| formula | space group | case | method | remark | surface energy [J m⁻²] |
|---|---|---|---|---|---|
| Hf4GeSi (101) surface | P4/mcc | 10.2 Å thick film | TM | doubtful: it includes the strain energy of another functional's geometry | 2.52 |